Ta at the Σ9 (114)[1-10] symmetric tilt grain boundary in bcc W, one solute atom per 0.85 nm² / PBEsol (remark: only its sign in r2SCAN was checked against measurements) / Rice-Wang change in the work of separation per solute atom (negative if embrittling) (solute at its most stable site on either fracture surface): 0.37 eV
In located at the Σ7 (0001) twist grain boundary of hcp Ru, one solute atom per 1.33 nm² / RPBE (remark: only its sign in r2SCAN was checked against measurements) / Rice-Wang change in the work of separation per solute atom (negative if embrittling) (solute at its most stable site on either fracture surface): -1.64 eV
bcc Mo Σ5 (310)[001] symmetrical tilt grain boundary with Sb impurity, one solute atom per 0.78 nm² / r2SCAN (remark: only its sign was checked against measurements) / Rice-Wang change in the work of separation per solute atom (negative if embrittling) (solute at its most stable site on either fracture surface): -2.63 eV / change in the work of separation per area (solute at its most stable site on either fracture surface): -0.54 J/m²